First-principles data

r2SCAN meta-GGA gives InNi₅P (P4/mmm) a ΔE for the lowest-energy site swap of two unlike atoms of 2.23 eV.

r2SCAN meta-GGA predicts that Al₂C₃Th₂ (C2/m) has a ΔE for the lowest-energy site swap of two unlike atoms of 4.85 eV.

r2SCAN meta-GGA predicts that CaOs2Si2 (I4/mmm) has a ΔE for the lowest-energy site swap of two unlike atoms of 2.67 eV.

r2SCAN meta-GGA gives Al₂GeK (P4/nmm) a ΔE for the lowest-energy site swap of two unlike atoms of 1.19 eV.